Within HSE06 (partly with r²SCAN force constants) + T-matrix and Boltzmann transport, H on O's site in ZnInGaO4 [R3m] (ordered model, (1 Ga + 3 Zn)-coordinated O site, charge +1, no free-carrier scattering, 1e20 defects/cm³) (remark: the same calculation in r2SCAN missed its lab check on dopants that give free carriers; the defect's scattering is probably a little low; the real, disordered material conducts heat much less well) is found to have an avg. phonon-defect scattering rate (ΔIFC only, f = 0.5 THz) of 0.0098 ns⁻¹ and an avg. phonon-defect scattering rate (ΔIFC only, f = 1 THz) of 0.21 ns⁻¹. Within r²SCAN+rVV10, the etch step (*N)2(*NH)Si(NH2) + HF(g) + H2O(g) → (*N)(*NH)SiF(NH2) + *NH + H2O(g) (HF breaking the Si-N back bond (to *N), with H2O as the proton's relay) on β-Si3N4(0001) with 6.0 NH2 and 6.0 NH per nm² (1.50 nm² cell) (remark: not checked against measurements) is found to have a co-adsorption energy of both molecules before reaction (negative if bound) of -1.50 eV, a ΔE_rxn (separated reactants → separated products) of 0.56 eV, an overall reaction energy at the most favorable site found, separated reactants to separated products of -0.41 eV and an energy of the adsorbed products relative to the separated reactants, before desorption of -0.01 eV. Within HSE, the Hf_Ga–Zn_Ga pair in monoclinic gallium(III) oxide (charge +1, spin 1/2, on the Ga site with 4 O at a mean 1.84 Å and the Ga site with 6 O at a mean 2.00 Å, about C1 symmetry, nucleus: Ga with 4 O at 1.83 to 1.88 Å, 3.26 Å from the atom with the most spin) (remark: the isotropic part lacks core polarization) is found to have a gallium-69 contact hyperfine constant of -30.3 MHz and a ⁶⁹Ga anisotropic hyperfine parameter b (A∥ = a + 2b) of 0.49 MHz. polar orthorhombic Hf0.5Zr0.5O2 (space group Pca2_1) with 12.5% of the cations replaced by Ta and 6.25% of the anions replaced by N (stress-free, one quasi-random Hf14Zr14Ta4O60N4 cell, single domain, axis 1 the long one and 3 along the polarization as counted from fluorite) was studied in GGA-PBEsol (remark: not checked against measurements), where its e33 equals -1.22 C/m², its e31 equals -1.75 C/m², its e32 equals -1.58 C/m², its e15 equals -0.34 C/m² and its e24 equals 0.76 C/m². N substituting for O near the a-Al2O3/a-InGaZnO4 interface (2.5 Å into the amorphous InGaZnO4 from interface 1) was studied in TASK (remark: one site in one model; includes a wider rearrangement of the stack; the same calculation in HSE06 missed its lab check), where its E(+5/-1) − EV, with EV of amorphous InGaZnO4 equals 1.09 eV. The C_N–Sc_Al pair in wurtzite aluminum nitride [P6_3mc, #186] (charge 0, spin 1/2, about C3v symmetry, nucleus: Al with 3 N at 1.88 to 1.90 Å and 1 C at 1.95 Å, 1.95 Å from the atom with the most spin, mean of 3 alike) was studied in HSE (remark: the isotropic part lacks core polarization), where its aluminum-27 A-tensor principal value closest to zero equals -22.7 MHz, its aluminum-27 A-tensor principal value ranked second by magnitude equals -27.4 MHz and its principal ²⁷Al hyperfine coupling of largest magnitude equals -28.5 MHz. Within RPBE//r²SCAN+rVV10, the reaction O-H* + BCl3 → O-BCl2* + HCl (first ligand exchange) on α-Al2O3(0001) after chlorination, with 5.1 terminal Cl/nm² and 5.1 bridging OH/nm² (1.37 nm² cell) (remark: not checked against measurements) is found to have an E_ads before reaction (negative = bound) of 0.11 eV and an overall reaction energy at the most favourable site found (isolated reactants → isolated products) of 1.94 eV. Within BEEF-vdW on rev-vdW-DF2 geometries, an ordered monolayer of the amine C6H7N (R-NH2 → RNH2*, R = phenyl) on (111) face of bare aluminum (4.84 molecules per nm², 2 per cell) (remark: this kind of calculation missed its lab check; such changes were mostly too negative; a thicker slab binds a little more weakly; not every molecule is bonded to the surface) is found to have an overlayer-induced change in work function ΔW of -1.52 eV. O_i defect in amorphous Ga-Zn oxide, cation ratio Ga:Zn = 1:2 (mean over sites) was studied in HSE06 + transition-state theory with r²SCAN prefactors (remark: a learned potential made the glass; not checked against measurements; it may sooner change its charge at most sites; a lower hop is often missed), where its log10 of the lowest-barrier rate, s⁻¹, for relocating the O-O bond onto another O pair, charge state 0, T = 100 °C equals -7.2, its log10 of the lowest-barrier rate, s⁻¹, for relocating the O-O bond onto another O pair, charge state 0, T = 250 °C equals -1.4 and its log10 of the lowest-barrier rate, s⁻¹, for relocating the O-O bond onto another O pair, charge state 0, T = 400 °C equals 1.8. Within r²SCAN on r²SCAN+rVV10 geometries, Mo-site-doped 2H-MoS2 (P63/mmc) with an atomic ratio Zr/(Mo + Zr) of 2% (3.7×10²⁰ cm⁻³) (bulk layered crystal, periodic array of neutral dopants, at the undoped r2SCAN+rVV10 lattice, no spin-orbit coupling) (remark: not checked against measurements; its carriers just fill a band of the ordered array, and might be free in a random alloy) is found to have a valence-band shift ΔEv relative to the undoped crystal, aligned at the host cores of 0.083 eV, a Bloch character retained by the valence band edge of 87 %, a Zr contribution to the valence band maximum of 2.5 %, an energy shift of the bottom of the conduction band on doping, with the cores of the host atoms lined up of 0.022 eV, a spectral weight PKm(k) of the conduction band edge state of 97 % and a Zr character at the bottom of the conduction band of 0.1 %. Within r²SCAN+rVV10 on rescaled PBEsol geometries, F atom adsorption on the (111) surface of cobalt [Fm-3m, #225] (unreconstructed, with the B step (close-packed, with a triangular microfacet), on the vicinal (332) surface with terraces 11.3 Å wide, one F per 7.3 Å of step, with F at the step, bonded to 2 Co of the step's edge) is found to have a local magnetic moment on F of 0.1 μB. The Y_Ti–H_i pair in anatase (titanium dioxide) (charge 0, C1 but nearly Cs symmetry, local vibrational mode: the 2nd highest of 2, a bend or wag of H across its bond to O) was studied in RPBE at r²SCAN's lattice, where its wave number within the harmonic approximation equals 914 1/cm. Within PBEsol on r²SCAN geometries, Re_Sc in scandium trialuminide [Pm-3m, #221] (rich limits set by the pure elements or spontaneous vacancies, ignoring other compounds) (remark: not checked against measurements) is found to have a solution energy of Re under Al-rich conditions, relative to bulk Re of 0.73 eV and a solution energy of Re under Sc-rich conditions, relative to bulk Re of 2.63 eV. Cl in place of Si at the coincidence heterointerface of tetragonal MoSi2(110) and pure Ru(0001) (substituting for Si 1.3 Å from the interface plane, one solute atom per 1.24 nm², matched at 7:19 surface cells, rotated by 4.2°, Ru strained by 1.6% and 1.3%) was studied in r²SCAN (remark: not checked against measurements; an idealized interface, with no sites tried inside the Ru), where its segregation energy E_seg (zero: solute substituting in bulk MoSi2, negative: bound) equals -1.73 eV. diffusion of C along the Σ11 (332)[1-10] symmetric tilt GB in fcc Cu was studied in r²SCAN (remark: this method missed its lab check), where its energy of C in the substitutional position above its ground-state configuration there equals 0.94 eV and its E(C_i) − E(most stable C state there) equals 0.00 eV. Within r²SCAN+rVV10, Cs/1T-HfS2 monolayer with one upper-face S monovacancy (one Cs atom, no substrate) (remark: this method missed its lab check; may not be converged) is found to have an ETS − E_free atom for penetration through the sheet of 3.40 eV, a saddle-point energy for Cs permeation through the sheet, relative to bulk Cs of 4.17 eV and an energy difference between the penetration transition state and an adatom on the pristine sheet, positive if the transition state is higher of 6.40 eV. Cd_Co in cobalt disilicide [Fm-3m, #225] (rich limits set by the pure elements or spontaneous vacancies, ignoring other compounds) was studied in r²SCAN (remark: not checked against measurements), where its solution energy of Cd under Co-rich conditions, relative to bulk Cd equals 3.84 eV and its solution energy of Cd under Si-rich conditions, relative to bulk Cd equals 2.61 eV. Within r²SCAN-D4//ωB97X-D3(BJ), the gas-phase dissociative ionization e⁻ + Co(CO)2(NO)(SMe2) → Co(CO)(NO)(SMe2)⁺ + CO + 2 e⁻ (remark: not checked against measurements) is found to have a minimum energy thermochemically required for the reaction at 0 K of 8.71 eV. Within r²SCAN+rVV10, a 2-atom Zn cluster on the bare ZrN(100) surface (lowest flat-lying form) is found to have a minimum Zn–Zn distance within the cluster of 2.88 Å, a shortest distance to a surface N atom of 2.19 Å, a total Bader charge of the cluster of -0.73 e, a net spin magnetization of the cluster by Hirshfeld partitioning of 0.0 μB and a metal–support adhesion energy of the whole cluster, with the free cluster held in its adsorbed shape (positive if bound) of 2.07 eV. Within LAK on r²SCAN geometries, MgZnO2 (Pmc21) with Ce on 12.5% of the Mg sites (2.6×10²¹ cm⁻³) (ordered alloy, periodic array of neutral dopants, at the undoped r2SCAN lattice, no spin-orbit coupling) (remark: not checked against measurements) is found to have a retained spectral weight (unfolded band, Fermi surface) of 73 %, a projection of the band onto Ce atoms at the Fermi surface of 25 % and a wavefunction weight of the undoped band on the replaced atom at kF of 1.1 %. a Mg monomer on Ru(0001) (unreacted with the surface) was studied in r²SCAN+rVV10 (remark: this method missed its lab check; the program warned about an electronic state), where its binding energy relative to the free atom (positive = bound) equals 2.70 eV. Within ωB97M-V//r²SCAN+rVV10, the etch step *Ga + *NH2 + HCl(g) + H2O(g) → *Ga-Cl + H2O(g) + NH3(g) (HCl turning NH2 into NH3, with H2O as the proton's relay) on GaN(0001) surface with 3/4 ML NH2 and 1/4 ML NH3 atop the surface Ga atoms (1.05 nm² cell) (remark: not checked against measurements; the polar slab has an unscreened field) is found to have a co-adsorption energy of both molecules before reaction (negative if bound) of -0.75 eV, a ΔE_rxn (separated reactants → separated products) of -1.34 eV, an energy of the adsorbed products relative to the separated reactants, before desorption of -1.82 eV and an E_des of both gaseous products of 0.48 eV. an isolated slab with 6 metal-atom layers built from bulk ferroelectric Pca21 HfO2 in the (111) orientation (polar axis c, 1×2 cell, with 2 × (OH⁻ added on the positive face and H⁺ added on the negative face), doped with 2 La for Hf and 1 O vacancy per 90 Å² cell, dopants in the outermost cation layer at the polarization's positive face) was studied in r²SCAN on r²SCAN+rVV10 geometries (remark: the same calculation in r2SCAN+rVV10 missed its lab check), where its ΔE_seg referenced to the film's central layers (negative if exothermic) equals -2.350 eV per La. Within GGA-PBEsol, an isolated Zn adatom at the A-type step (square microfacet) of Ir(111) (remark: the same calculation in r2SCAN+rVV10 missed its lab check on barriers) is found to have a hopping activation energy on the upper side of the step, on the terrace of 0.129 eV, a ledge diffusion barrier, hopping at the foot of the step of 0.632 eV, a downhill hopping barrier across the step, from the upper edge of 0.067 eV and a ΔEES for the hopping mechanism, ETS(descent) − ETS(terrace) of -0.088 eV.